Computed values

When Cu solutes at the coherent Σ3 (112) twin, tilt axis [1-10], in bcc W (substituting for W, 8.13 solute atoms per nm²) is calculated with r²SCAN, the minimum Cu-W distance is 2.58 Å, the minimum Cu-Cu distance is 2.74 Å, the Bader charge q_B of the Cu impurity is -0.22 e and the expansion normal to the boundary relative to the clean boundary is -0.22 Å.